First-principles data

- Au4Ag3In2, (001)-cut slab, ca. 8 Å thick, in the ordered crystal's own setting: SG4 work function 4.3 eV
- CaNi2SiAs in No. 107, neutral nickel vacancy (V_Ni), relative to the pure elements, supercell of 25 atoms: PET-OMat-S (machine-learned potential) formation energy 1.2 eV
- rock-salt YP in No. 225, substitutional sulfur on the phosphorus site (S_P), 1 of 16 replaced: PET-OMat-S (machine-learned potential) substitution energy -1.4 eV
- MgPSe3, substitutional sulfur on the selenium site (S_Se) in a sheet, 1 of 24 replaced: SCAN+rVV10 ionization energy 6.3 eV
- BaIrPdO6 in No. 149, (11-20) surface plane, 5.2-Å-thick slab: r²SCAN magnetic moment 0.1 μB per atom
- orthorhombic SiS2, substitutional lithium on the silicon site (Li_Si), 1 of 12 replaced: GGA-PBEsol calculated widest gap near the Fermi level 1.954 eV, calculated gap between filled and empty levels 0.333 eV
- RhTeCl in No. 12, atomically thin sheet, thickness of 3 layers: rVV10 (remark: doubtful) electron effective mass 0.68 electron masses
- Sr4YTe5 in No. 87, (110) surface plane, 14.5-Å-thick slab: r²SCAN mean distance to the nearest neighbour 3.181 Å, distance between the film's outermost nuclei 13.11 Å, shortest distance between two atoms 3.113 Å
- Fe3Co2Si3 in No. 65: r²SCAN (remark: doubtful: the cell and its end members may not have kept one structure) energy of mixing from Fe5Si3 and Co5Si3 in the Cmmm structure -53.19 meV/atom
- Zr2PdCu3In2 in No. 115, substitutional zinc on the indium site (Zn_In), 1 of 8 replaced: PET-OMat-S (machine-learned potential) substitution energy 0.1 eV
- ZrTiTe3 in No. 11, (010) surface plane, 3.8-Å-thick slab: GGA-PBEsol density of states within about 0.2 eV of the Fermi level 1.002 states/eV per atom
- Zr4CoCu3 in No. 25: GGA-PBEsol density of states within about 0.4 eV of the Fermi level 0.989 states/eV per atom